formula & space group & system & theory & mean density of states in a window of roughly ±0.4 eV centred on EF [states/eV per atom] \\
\hline
Mg₁₅Si & P-6m2, #187 & neutral Vac_{Mg} center (site 5 of 5), supercell of 48 atoms & DFT (PBEsol) & 0.405 \\